When the (100) surface of anatase TiO2 (I41/amd) (5.7 Å film) is calculated with PBE, the surface energy γ is 0.63 J/m2. Experimentally, TiO2 (anatase, I41/amd) has a mean surface energy of 0.7 J/m².
We ran rev-vdW-DF2 on the (100) surface of NiSi₂Ta (No. 31) (film thickness 6.1 Å) (remark: doubtful: it includes the strain energy of another functional's geometry) and found that its surface energy γ is 1.46 J/m2.
We ran PBEsol on Si12ON15 (Pm) and found that its cell parameter a is 7.639 Å, its b-axis lattice constant is 5.850 Å and its c is 7.640 Å.
When a sheet of ordered W₀.₅Mo₀.₅S₂ (No. 59) (1-layer) is calculated with PBE+D3(BJ), the electron affinity χ is 3.98 eV.
We ran MEAM (force field) on Co₃Pd (No. 44) (remark: without LO-TO splitting) and found that its highest-frequency Γ mode without LO–TO splitting is 327 1/cm.
We ran revPBE+D3(BJ) on a sheet of 6H-CdI2 (P-3m1) (2 layers) and found that its electron affinity χ is 3.60 eV.
When C₄NNb₄Ta (No. 38) is calculated with PET-MAD-S 1.6 (machine-learned potential), the maximum phonon frequency at Γ (simulation cell) is 518.0 1/cm and the mixing energy relative to Nb₄TaN₅ and Nb₄TaC₅ in the Amm2 structure is -32.54 meV/atom.
When the (100) surface of CaLaAlO4 (I4mm) (3.7 Å film) is calculated with MACE-MPA-0 (machine-learned potential), the surface energy γ is 1.03 J/m2.
We ran PBEsol on the (110) surface of GeMoSi (No. 107) (film thickness 4.6 Å) and found that its electronic DOS in a window of about ±0.2 eV centered on the Fermi energy is 0.737 states/eV per atom.
We ran PBE on GaP (R-3m) and found that its formation enthalpy is -0.30 eV/atom. Measurements on GaP (sphalerite, F-43m) find a formation enthalpy of -24.8 kcal/mol (298 K, from cell with red phosphorus, emf).
When the Pb_Sn defect in HfO₆SnSr₂ (No. 12) (1 of 4 replaced) is calculated with PBE (remark: doubtful: it includes the strain energy of another functional's geometry), the substitution energy E_sub is 2.79 eV.
When C₆GePb₂Si₃ (No. 157) is calculated with PBEsol, the formation enthalpy is 0.57 eV/atom.
When the P_C defect in CMoNNb (No. 186) (1 of 8 replaced) is calculated with PBEsol (remark: doubtful: it includes the strain energy of another functional's geometry), the substitution energy E_sub is 0.56 eV.
When AlGa₂InO₆ (No. 146) is calculated with PBEsol, the atomic volume is 10.1 Å³/atom.
When the Ti_Al⁰ defect (next to 8 Al, 2 Ti and 2 W) in Al₆TiW (No. 12) (simulation box of 24 atoms) is calculated with SCAN, the electronic DOS in a window of about ±0.4 eV centered on the Fermi energy is 0.306 states/eV per atom.
When the V_S⁰ defect (next to 1 Ge and 2 Si) in Ge₂S₄Se₄SiSn (No. 6) (24-atom supercell, elemental reference states) is calculated with PBE+D3(BJ), the defect formation energy is 1.27 eV.